First-principles data

| Formula | System | Method | Remark | Result |
|---|---|---|---|---|
| (110) face of bare tungsten | ordered monolayer of the phosphonic acid C4H11O3P (R-PO(OH)2 → RPO3* + H2, R = butyl), coverage 4.04 molecules nm⁻², 2 per surface cell | BEEF-vdW on rev-vdW-DF2 geometries | not checked against measurements | reaction energy per molecule (from the uncoated surface and the gas, negative if favourable) -3.21 eV; work function of the uncoated surface 5.07 eV |
| (100) face of bare copper | ordered monolayer of the carboxylic acid C19H38O2 (R-COOH → RCOO* + ½ H2, R = octadecyl), coverage 4.51 molecules nm⁻², 2 per surface cell | BEEF-vdW on rev-vdW-DF2 geometries | not checked against measurements | reaction energy per molecule (from the uncoated surface and the gas, negative if favourable) -2.01 eV; work function of the uncoated surface 4.73 eV |
| bare (001) surface of the monoclinic polymorph of HfO2 | ordered monolayer of the thiol C10H5F17S (R-SH → RS* + H*, R = 1H,1H,2H,2H-perfluorodecyl, H* on a surface anion), coverage 2.53 molecules nm⁻², 2 per surface cell | rev-vdW-DF2 | not checked against measurements | reaction energy per molecule (from the uncoated surface and the gas, negative if favourable) -2.30 eV; reaction energy per area (from the uncoated surface and the gas, negative if favourable) -5.8 eV/nm² |
| pristine α-Al2O3(0001) | ordered monolayer of the sulfonic acid C12H26O3S (R-SO3H → RSO3* + H*, R = dodecyl, H* on a surface anion), coverage 3.41 molecules nm⁻², 2 per surface cell | r²SCAN+rVV10 on rev-vdW-DF2 geometries | not checked against measurements | reaction energy per molecule (from the uncoated surface and the gas, negative if favourable) -3.96 eV |
| (110) face of bare molybdenum | ordered monolayer of the phosphonic acid C4H11O3P (R-PO(OH)2 → RPO3H* + ½ H2, R = butyl), coverage 4.77 molecules nm⁻², 1 per surface cell | optB88-vdW on rev-vdW-DF2 geometries | not checked against measurements | reaction energy per molecule (from the uncoated surface and the gas, negative if favourable) -3.33 eV |
| clean TiN(100) | ordered monolayer of the phosphonic acid C12H27O3P (R-PO(OH)2 → RPO3* + H2, R = dodecyl), coverage 3.2 molecules nm⁻², 2 per surface cell | optB88-vdW on rev-vdW-DF2 geometries | not checked against measurements | reaction energy per molecule (from the uncoated surface and the gas, negative if favourable) -4.55 eV |
| bare Ru(0001) | ordered monolayer of the carboxylic acid C5H10O2 (R-COOH → RCOO* + ½ H2, R = butyl), 5.29 molecules per nm², 1 per cell | optB88-vdW on rev-vdW-DF2 geometries | not checked against measurements | reaction energy per molecule (from the uncoated surface and the gas, negative if favourable) -1.78 eV |
| bare Cu2O(111) | ordered monolayer of the thiol C11H24OS (R-SH → RS* + H*, R = 11-hydroxyundecyl, H* on a surface anion), 3.23 molecules per nm², 1 per cell | optB88-vdW on rev-vdW-DF2 geometries | not checked against measurements; a non-stoichiometric surface may be more stable; includes a rearrangement of the surface | reaction energy per molecule (from the uncoated surface and the gas, negative if favourable) -2.98 eV |
| H–Si(111) (one H on each surface Si) | ordered monolayer of the alkene C6H12 (Si-H* + R-CH=CH2 → Si-CH2CH2R*, R = butyl), coverage 3.91 molecules nm⁻², 2 per surface cell | r²SCAN+rVV10 on rev-vdW-DF2 geometries | not checked against measurements | reaction energy per molecule (from the uncoated surface and the gas, negative if favourable) -1.74 eV |
| bare anatase TiO2(101) | ordered monolayer of the carboxylic acid C3H6O2 (R-COOH → RCOO* + H*, R = ethyl, H* on a surface anion), 5.17 molecules per nm², 2 per cell | optB88-vdW on rev-vdW-DF2 geometries | not checked against measurements; protons moved, so the layer isn't quite the equation's product | reaction energy per molecule (from the uncoated surface and the gas, negative if favourable) -1.51 eV |
| bare (-111) surface of the monoclinic polymorph of ZrO2 | ordered monolayer of the amine C4H11N (R-NH2 → RNH2*, R = butyl), coverage 2.25 molecules nm⁻², 1 per surface cell | rev-vdW-DF2 | not checked against measurements | reaction energy per molecule (from the uncoated surface and the gas, negative if favourable) -1.60 eV; reaction energy per area (from the uncoated surface and the gas, negative if favourable) -3.6 eV/nm² |